{"formula": "HF-covered fluorinated anatase TiO2(001) (4.7 terminal F and 1.6 adsorbed HF per nm²)", "case": "1.28 nm^2 surface supercell", "xc": "r²SCAN+rVV10", "remark": "a rebuilt layer, which a real surface needn't reach", "back-bond scission count per cell": 1}
{"formula": "rhodium silicide", "sg": "No. 62", "case": "isolated [001] nanowire with a diameter of 0.84 nm, made, 26 atoms/cell, cell formula Rh13Si13, 300 K, I ∥ wire axis", "xc": "PBEsol on rescaled r²SCAN geometries", "remark": "not checked against measurements; partly reconstructed from the ideal cut", "conductance in the ballistic limit (Fermi energy shifted by -0.2 eV) [G₀]": 2.73, "conductance in the ballistic limit (Fermi energy shifted by -0.1 eV) [G₀]": 3.03, "conductance in the ballistic limit (Fermi energy shifted by +0.1 eV) [G₀]": 2.52, "conductance in the ballistic limit (Fermi energy shifted by +0.2 eV) [G₀]": 1.24}
{"formula": "t-Hf0.5Zr0.5O2 (101) slab in vacuum (P42/nmc, 6 cation layers)", "case": "indexed on a 3.6 × 3.6 × 5.2 Å cell, Hf and Zr in alternate planes, with 2 H2O taken up on each face, doped with 2 N for O and 1 O vacancy per 45 Å² cell, dopants in the middle layers", "xc": "PBEsol on r²SCAN+rVV10 geometries", "remark": "not checked against measurements; sensitive to the arrangement of H; its sign can depend on which middle layer the dopants took", "dopant-induced change in the vacuum energy difference across the slab (surface with higher E_vac before doping minus the opposite surface) [eV]": -0.55}
{"formula": "aqueous conversion of [La(C2H7O7P2)(H2O)7]²⁺ (capped square antiprismatic, singlet, ligand bound by 2 phosphoryl O, protonated at alcohol O and phosphoryl O ×3) to [La(C2H7O7P2)(H2O)6]²⁺ (dodecahedral, singlet, ligand bound by 2 phosphoryl O, protonated at alcohol O and phosphoryl O ×3)", "case": "balanced by liquid water; ligand, in any protonation state: 1-hydroxyethane-1,1-diphosphonate", "xc": "PBE0-D3(BJ)/SMD//B3LYP-D4 with no outer waters", "remark": "not checked against measurements", "standard Gibbs energy change (ΔG°, 25 °C) [kJ/mol]": 4.8}
{"formula": "short-circuited W(110)/HfO2(001)/W(110) capacitor with a polar Pca2_1 film", "case": "8 cation planes thick, bcc W strained to fit the film, abrupt single-domain model, polarization counted from cubic fluorite, with 1/2 O removed and 1/2 N added for each outermost cation at its top interface, polarized toward the top interface, planes counted from the interface that the polarization points away from", "xc": "r²SCAN+rVV10", "remark": "not checked against measurements", "mean Bader charge per cation in cation plane 7 [e]": 2.64, "mean Bader charge per cation in cation plane 8 [e]": 2.24}
{"formula": "gaseous NiCl2(tmeda)", "case": "name: dichloro(tetramethylethylenediamine)nickel", "xc": "G0W0@ωB97X-D3(BJ)//ωB97X-D3(BJ)", "remark": "not checked against measurements", "ionization energy of occupied level 19, counted from the highest, degenerate levels grouped [eV]": 13.3, "ionization energy of occupied level 20, counted from the highest, degenerate levels grouped [eV]": 13.3, "ionization energy of occupied level 21, counted from the highest, degenerate levels grouped [eV]": 13.6, "ionization energy of occupied level 22, counted from the highest, degenerate levels grouped [eV]": 13.7, "ionization energy of occupied level 23, counted from the highest, degenerate levels grouped [eV]": 13.7, "ionization energy of occupied level 24, counted from the highest, degenerate levels grouped [eV]": 13.8}
{"formula": "amorphous oxide of Ga and Zn in the atomic ratio 2:1", "case": "O atom (neighbours Ga at 1.83 Å (which has 4 O), Ga at 1.87 Å (5 O), Zn at 1.98 Å (4 O)), pristine structure from quench run 3, 1 eV line broadening, absolute energy scale set by the measured peak of ZnO", "xc": "LAK with a full core hole on r²SCAN geometries", "remark": "such values missed their lab check; a learned potential made the glass", "O K-edge onset energy (σ = 0.25 Mb) [eV]": 532.69, "O K-edge XAS intensity-weighted average energy (IWAE, 528–548 eV) [eV]": 538.76, "energy of the 1st of 3 peaks in the oxygen K-edge X-ray absorption spectrum [eV]": 534.3, "position of the 2nd of 3 oxygen K-edge absorption peaks [eV]": 538.1, "O K-edge XANES peak position (peak 3 of 3) [eV]": 545.3}
{"formula": "titanium disilicide", "sg": "No. 70", "case": "freestanding 3.09 nm (010) film, slab of 45 atomic planes at 300 K, two silicon-terminated surfaces, each cut 0.72 Å above the next titanium plane, current flow parallel to [100], indexed with a shortest and c longest", "xc": "DFT-r2SCAN", "remark": "not checked against measurements", "ballistic-limit G/W (chemical potential shift Δμ = -0.2 eV) [G₀/nm]": 26.4, "ballistic-limit G/W (chemical potential shift Δμ = -0.1 eV) [G₀/nm]": 25.8, "ballistic-limit G/W (chemical potential shift Δμ = +0.1 eV) [G₀/nm]": 21.6, "ballistic-limit G/W (chemical potential shift Δμ = +0.2 eV) [G₀/nm]": 19.5}